First-principles data

CsNO₂ (P3₁21) / HSE06 / calculated least direct gap: 4.45 eV / calculated band gap with spin-orbit coupling: 4.29 eV
Mn₄OsPd₂₇ (Pm3̄m), (110) surface plane / r²SCAN / surface energy: 1.8 J/m2
Ge (I4̄3m) / HSE06 / calculated band gap: 1.6 eV
La₃BiO₃ (Pnnm), (010) surface plane / r²SCAN / ionization energy: 2.1 eV